Calculations on CuPt-ordered GaP0.5As0.5 (uniaxial [0001] strain of -1.5%) with MACE-MPA-0 (machine-learned potential) yield a frequency of the lowest Γ-point optical mode (negative values denote imaginary frequencies) of 74.14 1/cm. Calculations on rocksalt ScN with WC yield a longitudinal wave speed cL in a polycrystal of 9.993 km/s, a speed of sound (shear waves, polycrystal) of 6.190 km/s and a θD^el of 910.0 K. As measured, it has a Debye temperature of 721 K. Calculations on wurtzite ZnTe in P63mc, #186 with GGA-PBE yield a density ρ of 5.435 g/cm3, an average nearest-neighbor distance ⟨dNN⟩ of 2.674 Å, an a-axis lattice constant of 4.358 Å, a unit-cell parameter c of 7.170 Å and a ⟨d⟩ from the Zn site to its 4 NNs of 2.675 Å. As measured, it has a = 4.31, c = 7.09 Å (wurtzite, 298 K). As measured, ZnTe (zincblende, F-43m) has a density of 5.72 g/cm³ (300 K). With AM05, we obtain for MoSi2-type TaNi2 a near-Fermi-level density of states (DOS, window half-width ≈ 0.2 eV) of 0.448 states/eV per atom and a mean Fermi speed of 4.014 10⁵ m/s. Calculations on Mo2Ru2CN3 in P3m1 with MACE-MPA-0 (machine-learned potential) yield a frequency of the lowest Γ-point optical mode (negative values denote imaginary frequencies) of -50.89 1/cm. With PBE+D3(BJ), we obtain for orthorhombic NbW3Se8 in Pmm2, #25 a cell volume per atom of 20 Å³/atom. Calculations on HfN in P63/mmc with PET-MAD-S 1.6 (machine-learned potential) (remark: without LO-TO splitting) yield a top zone-centre optical mode of 632 1/cm. Calculations on hexagonal CdIn2GeO6 in P-6m2, #187 (at a pressure of 5 GPa) with r²SCAN yield a computed energy band gap of 0.0 eV.